Task: estimate the DFT-r2SCAN result for potassium hexafluoroniobate (space group P4₂/mcm, no. 132).
Answer: electron density of states mass 36 m_e, effective density of conduction states at 300 K 5.4e+21 per cm³, distance to the next conduction band 0.00 eV, hole mass 13 m_e, hole density of states mass 11 m_e and effective density of valence states at 300 K 9.1e+20 per cm³